First-principles data

## N monomer on bare InAs(110)
r2SCAN+rVV10 results
dTS(ad–As), shortest, lowest-barrier hop: 1.87 angstrom
Δz from the clean surface's topmost atom, at the saddle point of the hop with the lowest activation energy: -0.84 angstrom
net atomic charge from Bader analysis at the saddle of the easiest hop: -1.19 e
Hirshfeld spin moment (absolute value) of the diffusing adatom at the top of the lowest hopping barrier: 0.13 μB